Computed values

Q: What does r2SCAN give for Ni at the Σ13 symmetric tilt grain boundary of bcc Mo with boundary plane (510) and tilt axis [001] (most favorable segregation site, 1 solute per 0.76 nm²)?
A: The distance between the nickel solute and its closest molybdenum neighbor is 2.44 Å, the Bader charge of solute Ni is -0.89 e and the Voronoi volume of the Ni solute is 12.3 Å^3.

Q: What does r2SCAN give for the Ni atom at the Mo/Ta coincidence interface with Mo(110) ∥ bcc Ta(110) (minimum-energy site, one solute / 0.63 nm², 9:8 surface supercell match, θ = 19.5°, Ta strains 1.1% and 1.1%) (remark: an idealized interface, with no sites tried inside the Ta; an atom of the conductor has entered the other material)?
A: The distance between the nickel solute and its closest molybdenum neighbor is 2.48 Å, the distance between the nickel solute and its closest tantalum neighbor is 2.58 Å, the Bader charge of solute Ni is -1.03 e, the μ_Hirshfeld(Ni solute) is 0.00 Bohr magnetons and the Voronoi volume of the Ni solute is 14.6 Å^3.